Calculated properties

Q: What does DFT-PBEsol give for SnHfPb2O6 in P4/mmm?
A: The lowest optical phonon at the zone centre (negative if imaginary) is -113.0 cm⁻¹.

Task: estimate the DFT-PBE result for PbAuLiN2 in P-4m2.
Answer: lowest optical phonon at the zone centre (negative if imaginary) -90.69 cm⁻¹

Task: estimate the PET-MAD-S 1.6 (machine-learned potential) result for InGa4P4As in R3m.
Answer: lowest optical phonon at the zone centre (negative if imaginary) 46.39 cm⁻¹

Q: What does MACE-MPA-0 (machine-learned potential) give for CoMnFeS4 in Imma (remark: not the ground state)?
A: The lowest optical phonon at the zone centre (negative if imaginary) is 92.35 cm⁻¹.

Task: estimate the SevenNet-0 (machine-learned potential) result for TaTiO4 in Cmc2_1.
Answer: lowest optical phonon at the zone centre (negative if imaginary) -42.26 cm⁻¹

Task: estimate the DFT (r2SCAN) result for wurtzite InSb.
Answer: lowest optical phonon at the zone centre (negative if imaginary) 31.68 cm⁻¹

Q: What does PET-OMat-S (machine-learned potential) give for Pb3Ge5 in Pm?
A: The lowest optical phonon at the zone centre (negative if imaginary) is 19.25 cm⁻¹.

Q: What does GFN1-xTB (tight binding) give for CaF2-type CoSi2 (-0.8% (001) biaxial strain)?
A: The lowest optical phonon at the zone centre (negative if imaginary) is 296.1 cm⁻¹.